a mean-field microkinetic model on r²SCAN+rVV10//rev-vdW-DF2 (worse than guessing on published processes) run on thermal-mode ALD Rh on Rh(111) (precursor: RhH(PF3)4, co-reactant: H2), doses: 10 Pa for 2 s then 100 Pa for 10 s, with 5 s purges (remark: this model missed its lab check; the slab's lower magnetic state isn't used; unlimited, CVD-like growth from an endless supply of gas, with solid Rh2P favoured; not yet steady) finished: net Rh gain per ALD cycle at a substrate temperature of 100 °C = 2.9 atoms/nm²